{"formula": "LiEuF3", "sg": "R-3c", "xc": "the free ion's multiplets", "theoretical free-ion effective moment per f ion at 300 K [μ_B]": 7.9}
{"formula": "UBC", "sg": "No. 63", "xc": "the free ion's multiplets", "theoretical free-ion effective moment per f ion at 300 K [μ_B]": 3.7}